First-principles data

Task: estimate the rev-vdW-DF2 result for the reaction MoCpN(CO)2* → MoCpN(CO)* + CO* on Mo(110) (remark: this method puts whole depositions too far uphill).
Answer: reaction energy at infinite separation of the adsorbed species 0.58 eV